SnCsSbBr$_{6}$ [P312] was studied in r2SCAN-L (remark: doubtful: it includes the strain energy of another functional's geometry), where its formation enthalpy equals -1.12 eV per atom. Within SOGGA, chalcopyrite zinc germanium nitride (remark: doubtful: it includes the strain energy of another functional's geometry) is found to have a formation enthalpy of -0.34 eV per atom. CaH$_{4}$O$_{2}$BrCl [Cm] was studied in MACE-MPA-0 (machine-learned potential), where its formation enthalpy equals -1.62 eV per atom. Cu$_{2}$Mg$_{2}$Ca [C2/m] was studied in r2SCAN+D3(BJ), where its formation enthalpy equals -0.05 eV per atom.